Calculations on aniline adsorbed on amorphous SiO2 with 4.1 Si-CH3 per nm² (molecular adsorption, coverage 0.69 nm⁻²) with r²SCAN+rVV10 (remark: one small patch, and a learned potential made the glass) yield a shortest nonbonded H···O distance between adsorbate H and surface O of 2.38 Å.